Within DFT-r2SCAN, hexagonal RuRe [P6̄m2, No. 187] is found to have a crystallographic density D_x of 16.95 g cm⁻³, an energy above the convex hull of competing phases of 15 meV atom⁻¹, an E_coh of 7.00 eV/atom and a N(E_F) of 0.71 per eV per atom.
Within DFT-r2SCAN, orthorhombic SrGePN₃ [P2₁2₁2₁, No. 19] is found to have a crystallographic density D_x of 4.77 g cm⁻³, an energy above the convex hull of competing phases of 147 meV atom⁻¹ and an E_coh of 4.64 eV/atom.
Within DFT-r2SCAN, tetragonal NbTi₃Ge₂ [I4mm, No. 107] is found to have a crystallographic density D_x of 6.47 g cm⁻³, an energy above the convex hull of competing phases of 35 meV atom⁻¹, an E_coh of 5.33 eV/atom and a N(E_F) of 0.34 per eV per atom.
Within r2SCAN+rVV10, monoclinic Al₂Te₂S [Cc, No. 9] is found to have a crystallographic density D_x of 3.93 g cm⁻³, an energy above the convex hull of competing phases of 38 meV atom⁻¹ and an E_coh of 3.85 eV/atom.
monoclinic ZrB₈ [Cm, No. 8] was studied in DFT-r2SCAN, where its crystallographic density D_x equals 3.99 g cm⁻³ and its energy above the convex hull of competing phases equals 101 meV atom⁻¹.
Within r2SCAN+U, orthorhombic MnCuGeO₄ [Pnma, No. 62] is found to have a crystallographic density D_x of 5.21 g cm⁻³ and an energy above the convex hull of competing phases of 74 meV atom⁻¹.
orthorhombic Ag₄HfBa [Pmma, No. 51] was studied in DFT-r2SCAN, where its crystallographic density D_x equals 8.40 g cm⁻³, its energy above the convex hull of competing phases equals 30 meV atom⁻¹, its E_coh equals 3.47 eV/atom and its N(E_F) equals 0.44 per eV per atom.
monoclinic RuCu₂Te₃ [Pm, No. 6] was studied in r2SCAN+rVV10, where its crystallographic density D_x equals 8.11 g cm⁻³, its energy above the convex hull of competing phases equals 65 meV atom⁻¹, its E_coh equals 3.92 eV/atom and its N(E_F) equals 0.24 per eV per atom.